DFT results

TiSi<sub>2</sub> (Fddd), Cr solute, element-rich limits at μ<sub>i</sub> = μ<sub>i</sub>(pure element) or where a vacancy formation energy reaches zero, other compounds neglected by optB86b-vdW on r2SCAN geometries (remark: not checked against measurements; this route is in doubt) => equilibrium activation energy for diffusion by the interstitial mechanism, relative to its most stable site (Ti-rich limit) 2.21 eV, equilibrium activation energy for diffusion by the interstitial mechanism, relative to its most stable site (Si-rich limit) 3.86 eV